Computed values

[r²SCAN on r²SCAN+rVV10 geometries] bare, unpassivated (001) surface of the C54 polymorph of TiSi2, C atom (bonded to 2 H and 2 C; one of 2 alike) of intact adsorbed BuSH, θ = 0.64 nm⁻² (remark: the thin slab distorts; the surface is metastable, as it has a lower form): Bader charge of C (ground state) = 0.05 e
[B3LYP-D4/C-PCM] first transition state in the aqueous cleavage of the Si-Si bond of Si(SiH3)2F-SiH3 (a cluster model of silicon) by water, 3 further explicit waters, in pure water, associative path; at this point: Si-O forms and 2 H transfers: Si-Si distance (bond to the leaving group) = 2.351 Å, magnitude of the imaginary frequency = 375 cm-1, Si-O distance (forming bond) = 1.881 Å, angle between the forming bond and the bond to the leaving group = 92 degrees
[ωB97M-V//r²SCAN+rVV10] fluorinated wurtzite ZnO(10-10), with 11.9 F per nm², ligand transfer F* + HCOOH → HCOO* + HF, which hands HCOO to a top Zn atom (originally bonded to 4 F and 1 O), 1.34 nm² cell (remark: r2SCAN+rVV10 missed its lab check on barriers; a lower path may exist; the surface is metastable, as it has a lower form): activation barrier (from the adsorbed state) = 0.61 eV, transition-state energy (relative to the separated reactants) = -0.51 eV, reverse barrier (from the adsorbed products) = 0.10 eV, overall barrier (largest rise from any state to a later one, desorption included) = 0.97 eV
[GGA-PBEsol] Cu_3 cluster adsorbed on Rh(111), lowest-energy flat-lying configuration: shortest Cu-Cu distance within the cluster = 2.48 Å, shortest distance to a surface Rh atom = 2.49 Å, net Bader charge on the cluster = 0.37 e, net Hirshfeld spin moment on the cluster = 0.0 μB, adhesion energy against the free cluster frozen in this shape (positive if bound) = 7.25 eV